First-principles data

HfSe6TiZr, free-standing 2D crystal, under an in-plane biaxial strain of +1.5%
functional: LAK
energy relative to the unstrained structure: 4.717 meV/atom
avg. in-plane σ2D (tension > 0): 1.225 N/m

monoclinic HfTi2 (space group C2/m, No. 12), under uniaxial strain of +2.4% in the [001] direction
functional: DFT-PBE
mean atomic volume: 19.3 Å3/atom